Simulation summary

## ZrPtS<sub>2</sub>Se<sub>2</sub> (#12)
PBE+D3(BJ) results
Zr-site bond length averaged over the 6 nearest neighbours: 2.599 Å